DFT results

compound  symmetry  method  result  expt.
orthorhombic Li₂PbGeO₄  Pmn2₁  r²SCAN shifted to the HSE06 gap  n(0) 1.98; ion-clamped dielectric constant 3.92; n at 589 nm 2.04; optical birefringence (λ → ∞) 0.016; birefringence at 589 nm 0.018; Abbe's number 23  -
triclinic La₄MgTi₃O₁₂  P1̄  r²SCAN+U shifted to the HSE06 gap  n(0) 2.29; ion-clamped dielectric constant 5.23; n at 589 nm 2.04; optical birefringence (λ → ∞) 0.090; birefringence at 589 nm 1.146; photon energy at which the direct absorption coefficient reaches 1 μm⁻¹ 1.64 eV  -
monoclinic Sr₅Ca₃Mn₇TiO₂₄  Cm  r²SCAN+U shifted to the HSE06 gap  n(0) 2.55; ion-clamped dielectric constant 6.50; n at 589 nm 2.90; optical birefringence (λ → ∞) 0.018; birefringence at 589 nm 0.042; photon energy at which the direct absorption coefficient reaches 1 μm⁻¹ 2.34 eV  -
K5TcO6  C2/m  r²SCAN shifted to the HSE06 gap  n(0) 2.05; ion-clamped dielectric constant 4.22; n at 589 nm 2.22; optical birefringence (λ → ∞) 0.023; birefringence at 589 nm 0.033; Abbe's number 7.4  -
cubic Rb₂CaHgF₆  Fm3̄m  r²SCAN shifted to the HSE06 gap  n(0) 1.50; ion-clamped dielectric constant 2.24; n at 589 nm 1.51; Abbe's number 68; photon energy at which the direct absorption coefficient reaches 1 μm⁻¹ 5.72 eV; theoretical excess of the optical onset over the energy gap 0.42 eV  -
hexagonal PrP₃O₉·3H₂O  P6̄  r²SCAN shifted to the HSE06 gap  n(0) 1.58; ion-clamped dielectric constant 2.48; n at 589 nm 1.59; optical birefringence (λ → ∞) 0.051; birefringence at 589 nm 0.053; Abbe's number 79  -
monoclinic CaCdCl₄  P2/m  r²SCAN+rVV10 shifted to the HSE06 gap  n(0) 1.76; ion-clamped dielectric constant 3.09; n at 589 nm 1.78; optical birefringence (λ → ∞) 0.045; birefringence at 589 nm 0.048; Abbe's number 40  -
MgTi2O5  Cmcm  r²SCAN shifted to the HSE06 gap  n(0) 1.88; ion-clamped dielectric constant 3.55; n at 589 nm 1.92; optical birefringence (λ → ∞) 0.160; birefringence at 589 nm 0.168; Abbe's number 34  refractive index 2.11 (at 589 nm, least principal value)
antifluorite potassium selenide  -  r²SCAN+rVV10 shifted to the HSE06 gap  n(0) 1.81; ion-clamped dielectric constant 3.27; n at 589 nm 1.90; Abbe's number 11; photon energy at which the direct absorption coefficient reaches 1 μm⁻¹ 3.20 eV; theoretical excess of the optical onset over the energy gap 0.14 eV  -
CaCl2-type platinum(IV) oxide  -  r²SCAN shifted to the HSE06 gap  n(0) 3.22; ion-clamped dielectric constant 10.4; n at 589 nm 4.31; optical birefringence (λ → ∞) 0.096; birefringence at 589 nm 0.268; photon energy at which the direct absorption coefficient reaches 1 μm⁻¹ 2.18 eV  -
monoclinic LiLa₂IrO₆  P2₁/c  r²SCAN shifted to the HSE06 gap  n(0) 2.55; ion-clamped dielectric constant 6.51; n at 589 nm 2.37; optical birefringence (λ → ∞) 0.179; birefringence at 589 nm 0.697; photon energy at which the direct absorption coefficient reaches 1 μm⁻¹ 1.64 eV  -
triclinic C₁₁H₁₈N₂O₃S₂  P1̄  r²SCAN+rVV10 shifted to the HSE06 gap  n(0) 1.72; ion-clamped dielectric constant 2.97; n at 589 nm 1.76; optical birefringence (λ → ∞) 0.234; birefringence at 589 nm 0.265; Abbe's number 30  -
Y5O4F7  Aea2  r²SCAN shifted to the HSE06 gap  n(0) 1.72; ion-clamped dielectric constant 2.96; n at 589 nm 1.74; optical birefringence (λ → ∞) 0.033; birefringence at 589 nm 0.035; Abbe's number 63  -
orthorhombic RbBa₂NpS₅  Immm  r²SCAN+rVV10 shifted to the HSE06 gap  n(0) 2.33; ion-clamped dielectric constant 5.44; n at 589 nm 2.60; optical birefringence (λ → ∞) 0.128; birefringence at 589 nm 0.510; photon energy at which the direct absorption coefficient reaches 1 μm⁻¹ 1.68 eV  -
anti-Ruddlesden–Popper Ca₄Bi₂O  -  r²SCAN+rVV10 shifted to the HSE06 gap  n(0) 2.91; ion-clamped dielectric constant 8.48; n at 589 nm 3.57; optical birefringence (λ → ∞) 0.111; birefringence at 589 nm 0.266; photon energy at which the direct absorption coefficient reaches 1 μm⁻¹ 1.74 eV  -
orthorhombic FrLiLa₂O₄  Cmcm  r²SCAN shifted to the HSE06 gap  n(0) 1.94; ion-clamped dielectric constant 3.78; n at 589 nm 1.98; optical birefringence (λ → ∞) 0.024; birefringence at 589 nm 0.026; Abbe's number 35  -